At the r2SCAN+rVV10 level, C8H34Al2N6O16P4 in P-1 shows a second-order elastic constant C45 of -0.9 GPa, a second-order elastic constant C46 of -3.0 GPa and a second-order elastic constant C56 of 0.2 GPa.